Simulation summary

Q: What does ωB97X-D3(BJ) give for the transition state of the gas-phase protolysis GeH4 + CH3CH(CH3)OH → GeH3OCH(CH3)2 + H2 (singlet path)?
A: The bond-breaking Ge···H distance is 1.93 Å, the Ge-H Mayer bond order (breaking bond) is 0.49, the bond-breaking H···O distance is 1.14 Å, the H-O Mayer bond order (breaking bond) is 0.50, the length of the forming Ge–O bond is 1.99 Å and the Mayer bond order (MBO) of the Ge–O bond being formed is 0.53.

Task: estimate the B3LYP-D4/C-PCM result for the second transition state in the aqueous cleavage of the Ge-H bond of GeH2(GeH3)-H (a cluster model of germanium) by OH⁻ with N(CH3)4⁺ (3 further explicit waters, etchant at 1 mol/L, its parts already together, direct path with no adduct; at this point: H transfer).
Answer: Ge-H bond distance (bond to the leaving group) 3.412 Å and magnitude of the imaginary vibrational frequency 1094 cm-1

Task: estimate the B3LYP-D4/C-PCM result for the transition state in the aqueous oxidation of the Ge-H bond of GeH(SiH3)2-H (a cluster model of SiGe) by H2O2 with NH3 (3 further explicit waters, etchant at 1 mol/L, its parts already together, one-step oxidation; at this point: Ge-O forms, H-O forms, Ge-H breaks, O-O breaks and H transfer).
Answer: Ge-H bond distance (bond to the leaving group) 1.646 Å, magnitude of the imaginary vibrational frequency 765 cm-1, length of the forming Ge–O bond 2.813 Å and angle between the incoming and leaving groups at the reaction center 17 deg

Q: What does B3LYP-D4/C-PCM give for the transition state in the aqueous oxidation of the Ge-H bond of GeH2(GeH3)-H (a cluster model of germanium) by H2O2 with HCl (3 further explicit waters, etchant at 1 mol/L, its parts already together, one-step oxidation; at this point: Ge-O forms, H-O forms, Ge-H breaks and O-O breaks)?
A: The Ge-H bond distance (bond to the leaving group) is 1.621 Å, the magnitude of the imaginary vibrational frequency is 807 cm-1, the length of the forming Ge–O bond is 3.034 Å and the angle between the incoming and leaving groups at the reaction center is 8 deg.